First-principles data

Crystal; Symmetry; System; Theory; Ionisation energy [eV]
Na2Cr2O7; P-1; (001) surface, no spin; r2SCAN; 8.02
FeAsO4; Pnma; (010) surface; r2SCAN+U+rVV10; 8.30
(100) K2PdSi5S12 surface; P4/n, No. 85; -; r2SCAN; 5.05
(001) LiInHf2S6 surface; I41/amd, No. 141; -; r2SCAN+rVV10; 6.25
(0001) H2Si2C2O surface; P-3m1, No. 164; -; r2SCAN+rVV10; 4.39
Th2TaVN6; P21/c; (010) surface; r2SCAN; 4.99
(010) LiCuZnSiS4 surface; Pc, No. 7; -; r2SCAN; 5.28
(010) vanadium dioxide fluoride surface; Cc, No. 9; -; r2SCAN+rVV10; 8.70